First-principles data

Compound, System, Functional, Remark, "Apparent activation barrier, referenced to the gas-phase reactant [eV]"
NH3* dissociation into NH2* + H* on the Ir(211) surface at an acac coverage of 1.6 nm⁻², "1.82 nm² cell, acac: acetylacetonate", RPBE//rev-vdW-DF2, the layer has a lower arrangement that the search missed; counts from the reactant's rearranged layer; the search may have missed a lower arrangement of the layer; any barrier to entering the layer is left out, 0.30
elementary step Ti(CH3)Cl3* → Ti(CH2)Cl3* + H* on the Al termination of Al3Ti(110) at 10.0 nm⁻² Cl precoverage, 1.4 nm² cell, r²SCAN+rVV10//rev-vdW-DF2, "the same calculation in rev-vdW-DF2 missed its lab check on clean surfaces' barriers; the layer has a lower arrangement that the search missed; the surface itself rearranges; the layer rearranges into a higher form than its reference, and a lower one may exist; may include a further rebuilding of the surface; a lower path may have been missed", 1.91